Computed values

Crystal & Symmetry & System & Functional & Remark & Result \\
\hline
Ni/Si-terminated NiSi(010) surface with an adsorbed CHC layer (lattice constants b < a < c) & - & 1.16 nm² cell & RPBE//rev-vdW-DF2 & not checked against measurements & adlayer formation energy per adsorbate at 0.9/nm², with gaseous CH$_{4}$ and H$_{2}$ as reference states 3.46 eV \\
amorphous indium gallium zinc oxide with an atomic ratio of In:Ga:Zn = 2:2:1 & - & O atom (bonded to 1 In and 2 Zn; 3.77 Å from the defect) at interstitial H (charge +1; as a hydroxyl; nearest metals Ga at 2.4 Å, Zn at 2.6 Å, In at 2.7 Å, Ga at 2.8 Å and In at 2.9 Å) & DFT (r2SCAN) & such values missed their lab check; a learned potential made the glass & oxygen-17 quadrupolar coupling C_Q 4.79 MHz; electric field gradient asymmetry parameter 0.34 \\
3C-SiC & F-43m & Cl on C's site, in its lowest form at each charge & hybrid DFT (HSE06) & not checked against measurements & CTL (+2/+1) referenced to the valence band edge, cell volume changed hydrostatically by -1.5% 1.884 eV; CTL (+2/+1) referenced to the valence band edge, cell volume changed hydrostatically by +1.5% 1.876 eV; (+2/+1) charge transition level above the VBM at -2% biaxial strain in the (001) plane 1.789 eV; (+2/+1) charge transition level above the VBM at +2% biaxial strain in the (001) plane 1.706 eV; thermodynamic transition level ε(+2/+1) relative to the valence band maximum, uniaxial stress along [110] giving -1% strain 1.810 eV; thermodynamic transition level ε(+2/+1) relative to the valence band maximum, uniaxial stress along [110] giving +1% strain 1.834 eV \\
reaction Rh(acac)(CO)2* → Rh(CO)2* + acac* on Si-terminated MnP-type RhSi(011) (axes b < a < c) & - & acac: acetylacetonate & rev-vdW-DF2 & - & Rh-O bond length in the transition state (breaking bond) 2.37 Å; abs(ν$_{imag}$) at the TS, rigid slab 33 cm⁻¹; net adsorbate charge at the transition state from Bader analysis -1.21 e; ΔZPE‡ (forward) 0.00 eV \\
gaseous PF2Cl & - & name: chlorodifluorophosphine & binary-encounter-Bethe (BEB) theory on Hartree-Fock orbitals with an ωB97M-V threshold & not checked against measurements & total electron impact ionisation cross-section at 12 eV 0.0638 Å²; total electron impact ionisation cross-section at 15 eV 0.560 Å²; total electron impact ionisation cross-section at 20 eV 1.76 Å²; total electron impact ionisation cross-section at 30 eV 4.07 Å²; total electron impact ionisation cross-section at 50 eV 6.34 Å²; total electron impact ionisation cross-section at 70 eV 7.08 Å² \\
free-standing (111) slab of polar orthorhombic (Pca21) Hf$_{0.5}$Zr$_{0.5}$O$_{2}$ with 5 cation layers & - & polar axis c, Hf and Zr in alternate planes, at -1.5% biaxial strain, with 1 × (OH⁻ added on the positive face and H⁺ added on the negative face) per 44 Å² cell & one-shot HSE06 on r²SCAN+rVV10 orbitals and geometries & not checked against measurements; sensitive to the arrangement of H; the k-mesh can miss a band edge & ionization energy I at the face with positive polarization charge 7.37 eV; IP on the negative side of the polarization 6.97 eV; electron affinity (positive polarization face) 1.88 eV; electron affinity (EA) on the face with negative polarisation charge 1.47 eV; calculated electronic band gap (counting any surface states) 5.50 eV \\
hydrogen interstitial (H_i) in a-In-Ga-Zn-O with In:Ga:Zn = 4:1:1 & - & - & r²SCAN + transition-state theory & a learned potential made the glass; the activation energy is too high, to judge by measurements & standard deviation across samples of the Arrhenius activation energy of defect diffusion, charge state +1, 100 to 400 °C 0.18 eV \\
amorphous indium gallium zinc oxide with an atomic ratio of In:Ga:Zn = 1:3:6 & - & O atom (neighbours Zn at 1.96 Å (which has 4 O), In at 2.05 Å (5 O), Zn at 2.09 Å (5 O), Zn at 2.27 Å (4 O); 2.55 Å from the defect) at interstitial H (charge -1; as H on metal; nearest metals Zn at 1.6 Å, Zn at 1.7 Å, Ga at 2.3 Å, Zn at 2.8 Å and In at 3.1 Å) & HSE06 ΔSCF on r²SCAN geometries & not checked against measurements; a learned potential made the glass; usually not the lowest form at this charge; without the cell's charged background, about 0.2 eV higher per unit of positive charge & core-electron binding energy shift ΔCEBE of O 1s from the O mean in the defect-free film -0.31 eV \\